First-principles data

- cubic Pt$_2$YCa in Fm$\bar{3}$m, no. 225: r²SCAN atomic volume 21 A^3/atom